Simulation summary

Pd8Ag, (100)-cut slab, about 8 Å thick ({110} on the underlying cubic axes), with Au for the outermost Pd
functional: DFT (LDA)
work function: 5.22 eV

BaAgSi [P63/mmc], (11-20)-oriented surface, 4.4 Å film
functional: r2SCAN+SOC
surface energy: 0.77 J/m2